DFT (LDA) predicts that the (100) surface of CaTl2Br4 in C2/m (6.1 Å film) has an ionization potential (IP) of 6.56 eV.
DFT-PBEsol gives a sheet of SnSe2 an ionization potential (IP) of 5.97 eV.